First-principles data

- Li3SeF (space group Pm-3m): r2SCAN+rVV10 E_f -2.08 eV/atom
- BiRbSr (space group Pnma): r2SCAN+rVV10 r2SCAN BTE 4ph share of heat-carrying phonon scattering at room temperature 12 %, lattice thermal conductivity along the most conductive direction at room temperature (BTE, r2SCAN) 1.22 W/m·K
- HfO2 (space group P4_2/nmc): HSE06 theoretical bandgap 6.37 eV [expt.: HfO2 (phase not stated): band gap 5.8 eV]
- AsSe3Zr3 (space group Pm-3m): r2SCAN rms Fermi velocity 6.37 10⁵ m/s, maximum-to-minimum plasma frequency ratio 1.00
- beta-NaFeO2-type MgN2Si: r2SCAN E_f -1.37 eV/atom
- GeHCl3 (space group P63): r2SCAN Vzz(Cl) 24.62 10²¹ V/m², Cl quadrupolar asymmetry parameter ηQ 0.06, NQR frequency ν(³⁵Cl) 24.34 MHz, magnitude of the quadrupole coupling constant (QCC) of ³⁵Cl 48.64 MHz
- Ag3AuO2 (space group R-3m): r2SCAN mass per unit volume 8.59 g/cm³, formation energy with respect to competing phases 14 meV/atom
- CsCu3S2 (space group P-3m1): r2SCAN theoretical Kane parameter Ep for the transition across the lowest direct bandgap 2.64 eV